DFT results

compound	case	theory	remark	result
bare Cu(111)	ordered monolayer of the thiol C11H22S (R-SH → RS* + ½ H2, R = undec-10-enyl), 4.55 molecules per nm², 1 per cell	r2SCAN+rVV10 on rev-vdW-DF2 geometries	this kind of calculation missed its lab check; without the metal adatoms that real thiolates bind; such changes were mostly too negative	work function change upon coating -0.78 eV
Si–O bond cleavage in the silicon oxynitride cluster model Si(NH₂)₂(OH)-OSiH₃ by H₃PO₄ in aqueous solution	3 extra explicit H2O, [etchant] = 1 M, associative pathway	PBE0-D3(BJ)/SMD//B3LYP-D4	this method missed its lab check; the change with temperature is unreliable; probably overstates the barrier, as another protonated group would leave first; a lower path may exist	log10 of the per-bond transition state theory rate in s⁻¹ at 80 °C in 1 M etchant 1.5; log10 of the per-bond transition state theory rate in s⁻¹ at 160 °C in 1 M etchant 3.6
gas-phase dissociative ionization e⁻ + SiH3(NEt2) → SiH2(NEt2) + H⁺ + 2 e⁻	-	PBE0-D3(BJ)//ωB97X-D3(BJ)	not checked against measurements	reaction threshold energy from thermochemistry at 0 K 17.19 eV
gas-phase electron-impact dissociative ionization TiF(NH₃) + e⁻ → F⁺ + Ti(NH₃) + 2e⁻	-	PBE0-D3(BJ)//ωB97X-D3(BJ)	not checked against measurements; a ground state's spin is unsure	reaction threshold energy from thermochemistry at 0 K 23.67 eV
bare Au(111) substrate	ordered monolayer of the thiol C12H26S (R-SH → RS* + ½ H2, R = dodecyl), areal density 5.49 nm⁻², 2-molecule supercell	rev-vdW-DF2	this kind of calculation missed its lab check; without the metal adatoms that real thiolates bind; such changes were mostly too negative; without the herringbone reconstruction	work function change upon coating -1.14 eV
gas-phase ion-pair formation e⁻ + MoCp2F2 → MoCpF2⁺ + Cp⁻ + e⁻	-	r2SCAN-D4//ωB97X-D3(BJ)	not checked against measurements; a ground state's spin is unsure	reaction threshold energy from thermochemistry at 0 K 7.69 eV
the gas-phase dissociative ionization e⁻ + CH2=NH → HCNH + H⁺ + 2 e⁻	parent molecule: methanimine	r2SCAN-D4//ωB97X-D3(BJ)	-	reaction threshold energy from thermochemistry at 0 K 17.47 eV
adsorbate-free Al(111)	Ru atom (in C8H10O2Ru; bonded to 6 C, and to 3 Al of the surface) of the adsorbed product of the step Ru(dmbd)(CO)3 → Ru(dmbd)(CO)2* + CO* (dmbd = 2,3-dimethylbutadiene), at a coverage of 0.91/nm²	PBEsol ΔSCF on r2SCAN+rVV10 geometries	its lab check passed, but had no case like this; its calibration, in a metal, may not carry over; the product may have lower forms; less sure for a transition metal in a compound	Ru 3d5/2 core-electron binding energy (CEBE) from EF on a scale anchored to one measured line 280.94 eV